* gaseous SiH3(iPr-amd), name: (N,N'-diisopropylacetamidinato)silane: ωB97X-D3(BJ) ZPE 7.422 eV
* Si(111):H (1 H per top Si), etch step (*Si)SiH2F + H2O(g) → *SiH + SiH2F(OH)(g) (H2O breaking the last Si-Si back bond), simulation box with 1.15 nm² in-plane area: HSE06-D3(BJ)//r2SCAN+rVV10 (remark: its k-points omit Γ, so the gap may be too wide) bottom of the slab's unoccupied states relative to vacuum at the end of the step, with any evolved gas removed -3.43 eV